Computed values

Formula, Symmetry, experimental value, Theory, Calculated bandgap energy [eV]
YAu₃F₁₂, R-3c, -, HSE06, 4.3
Hf2V3P2, C2/m, -, r²SCAN, 0.0
cryolite-type sodium hexahydroaluminate, -, -, HSE06, 4.0
Rb₂Tl₃OsO₆, C2/m, -, HSE06, 0.3
Ag2MnSnS4, Pmn21, Ag2MnSnS4 (monoclinic): band gap = 2.0 eV, HSE06, 1.7
LiCu(SO₄)(OH), P2₁/m, -, HSE06, 4.1
Rb₂WMoN₄, I-4, -, HSE06, 0.0
C2H4N8O2Rb2, P21/c, -, r²SCAN+rVV10, 4.4